{"formula": "intermetallic Sc₂Co₃Pt", "sg": "R-3m, No. 166", "xc": "DFT (PBEsol)", "DOS within ~0.4 eV of EF [states/eV per atom]": 1.021, "spin polarization near the Fermi level [%]": -32.81, "G_VRH [GPa]": 72.78, "Hill-averaged Young's modulus [GPa]": 190.8, "elastic constant C11 [GPa]": 274.1, "elastic constant C12 [GPa]": 140.1}
{"formula": "chalcopyrite copper gallium sulfide", "case": "substitutional Au on the Ga site, on 1 of 8 sublattice sites", "xc": "DFT (r2SCAN)", "remark": "doubtful: the moment doesn't fit the electron count, so bands are partly filled on this k-mesh", "total spin moment per cell [Bohr magnetons]": 0.593, "maximum atom-resolved spin moment [Bohr magnetons]": 0.046}
{"formula": "Hf₂TiTe₆ (hafnium titanium telluride)", "sg": "R-3, No. 148", "xc": "rMS-RPBEl", "remark": "doubtful: it includes the strain energy of another functional's geometry", "formation energy [eV atom⁻¹]": -0.78}
{"formula": "ordered Zr₀.₅Ti₁.₅Ge(100) surface", "sg": "I4mm, No. 107", "case": "3.7 Å slab", "xc": "hybrid DFT (HSE06)", "calculated bandgap [eV]": 0.00}
{"formula": "Li₃PTe₂Se₂", "sg": "Pc, No. 7", "xc": "DFT (r2SCAN)", "formation energy [eV atom⁻¹]": -0.74}
{"formula": "ordered Mg₀.₇₅Zn₀.₂₅Ga(100) surface", "sg": "Immm, No. 71", "case": "7.5 Å slab", "xc": "hybrid DFT (HSE06)", "calculated bandgap [eV]": 0.00}
{"formula": "intermetallic ScZr₂Ni₂(100) surface", "sg": "P4/mbm, No. 127", "case": "10.9 Å slab", "xc": "DFT (PBEsol)", "surface energy [J/m²]": 1.83}
{"formula": "CaZnO2", "sg": "Pnma", "case": "Bi substituting for Ca, 1 in 8", "xc": "hybrid DFT (HSE06)", "calculated width of the largest electronic gap close to EF [eV]": 3.214, "calculated HOMO-LUMO gap [eV]": 0.000}